First-principles data

Meep, on r²SCAN predicts that intermetallic Sr4GaSn3 [Amm2, #38] has a wire-grid polarisation extinction ratio for 193 nm light of 10.8 dB and a wire grid polarizer transmission (193 nm) of 24 %.
Meep, on r²SCAN gives intermetallic YMgIn [P-62m, #189] a wire-grid polarisation extinction ratio for 193 nm light of 9.1 dB and a wire grid polarizer transmission (193 nm) of 27 %.
Meep, on r²SCAN with the gap of HSE06 gives vaterite-type erbium orthoborate [C2/c, #15] a wire-grid polarisation extinction ratio for 193 nm light of -0.1 dB and a wire grid polarizer transmission (193 nm) of 96 %.
Meep, on r²SCAN with the gap of HSE06 gives pseudowollastonite-type strontium germanate [C2/c, #15] a wire-grid polarisation extinction ratio for 193 nm light of 4.3 dB and a wire grid polarizer transmission (193 nm) of 74 %.
Meep, on r²SCAN+U with the gap of HSE06 gives orthorhombic chromium vanadate a wire-grid polarisation extinction ratio for 193 nm light of 35.2 dB and a wire grid polarizer transmission (193 nm) of 24 %.
Meep, on r²SCAN+rVV10 predicts that the gallium tin antimonide GaSnSb [I4mm, #107] (gap: HSE06, wavelength: 193, period: 100, width: 30, height: 150) has a wire-grid polarisation extinction ratio for 193 nm light of 5.9 dB and a wire grid polarizer transmission (193 nm) of 27 %.
Meep, on r²SCAN gives strontium [Fm-3m, #225] a wire-grid polarisation extinction ratio for 193 nm light of -1.7 dB and a wire grid polarizer transmission (193 nm) of 11 %.
Meep, on r²SCAN+rVV10 with the gap of HSE06 gives PbSb2O6-type CaSb2O6 [P-31m] a wire-grid polarisation extinction ratio for 193 nm light of 8.6 dB and a wire grid polarizer transmission (193 nm) of 59 %.